Calculations on ordered CdTe0.8S0.2 in R3m with HSE06+SOC yield a relaxation-time-normalized electrical conductivity of the undoped crystal parallel to the c axis at 600 K of 0.00051 ×10¹⁸ per Ω m s and a relaxation-time-normalized electrical conductivity of the undoped crystal parallel to the c axis at 900 K of 0.013 ×10¹⁸ per Ω m s.